DFT results

DFT (r2SCAN) run on diamond-cubic germanium, nearest-neighbor Bi(Ge)–S(Ge) pair, using measured cell parameters, net charge -1 (remark: such values missed their lab check; one k-point can split like atoms by about 0.3 eV) finished: initial-state shift in Ge 2p core-electron binding energy (ΔCEBE) from its perfect-crystal value, for a single atom 2.5 Å from the defect center = -0.78 eV, ΔEB(Ge 2p) relative to the perfect crystal (initial state, mean of 2 atoms 2.7 Å from the defect centre) = 0.13 eV, initial-state shift in Ge 2p core-electron binding energy (ΔCEBE) from its perfect-crystal value, for a single atom 3.7 Å from the defect center = -0.37 eV, ΔEB(Ge 2p) relative to the perfect crystal (initial state, mean of 2 atoms 3.9 Å from the defect centre) = -0.25 eV, ΔEB(Ge 2p) relative to the perfect crystal (initial state, mean of 2 atoms 4.0 Å from the defect centre) = -0.13 eV, initial-state shift in Ge 2p core-electron binding energy (ΔCEBE) from its perfect-crystal value, for a single atom 4.1 Å from the defect center = -0.24 eV